Calculated properties

The reaction Sn-O + CH3OH → Sn-OCH3 + H-O of one molecule with one Sn-O bond in amorphous SnO2 (at one 1.93 Å bond picked for a low transition state, with the attacked Sn bonded to 5 O, and the leaving O to 2 Sn at an angle of 141° to the bond) was studied in PBE0-D3(BJ) on r2SCAN+rVV10 geometries (remark: a learned potential made the glass), where its calculated supercell bandgap at the Γ point prior to insertion of the molecule equals 3.08 eV and its calculated reactant-state energy gap of the cell at the Gamma point (molecule alongside) equals 3.27 eV.
The reaction Si-N + HCl → Si-Cl + H-N of one molecule with one Si-N bond in glassy Si4O5N2 (one site chosen for a low TS energy: bond length 1.75 Å, Si under attack bound to 2 O and 2 N, departing N bound to 3 Si at 115° and 129° from the bond) was studied in PBE0-D3(BJ) on r2SCAN+rVV10 geometries (remark: a learned potential made the glass; the attacked bond doesn't fully break), where its calculated Γ-point band gap of the cell at the transition state equals 6.01 eV and its calculated band gap E_g of the simulation cell (Γ point, product) equals 6.67 eV.
The reaction Nb-O + H2 → Nb-H + H-O of one molecule with one Nb-O bond in glassy Nb2O5 (for one representative 2 Å Nb–O bond, attacked Nb coordinated by 6 O, leaving O by 2 Nb, Nb–O–Nb angle 163°) was studied in PBE0-D3(BJ) on r2SCAN+rVV10 geometries (remark: a learned potential made the glass; reducing the cations instead may be far more favourable; the attacked bond doesn't fully break), where its calculated band gap E_g of the simulation cell (Γ point, product) equals 4.54 eV.
Within PBE0-D3(BJ) on r2SCAN+rVV10 geometries, the reaction Zr-O + CH3OH → Zr-OCH3 + H-O of one molecule with one Zr-O bond in glassy ZrO2 (a single typical 2.13 Å bond between the attacked Zr (bound to 6 O) and the leaving O (bound to 3 Zr, angles to the bond 110° and 143°)) (remark: a learned potential made the glass) is found to have a calculated supercell bandgap at the Γ point prior to insertion of the molecule of 6.01 eV.